Calculated properties

1. tungstenite (S₂W) [P6₃/mmc, No. 194], vacancy–N complex (VS–NS), 2H polytype, at the measured lattice, charge -1, C1 symmetry: RPBE average distance between the defect N atom and 3 neighboring W atoms 2.032 Å
2. 2H-Se₂W, vacancy–N complex (VSe–NSe), 2H polytype, at the measured lattice, charge -1, C1 symmetry: GGA-PBEsol (remark: the ground state's spin is unsure) average distance between the defect N atom and 3 neighboring W atoms 2.009 Å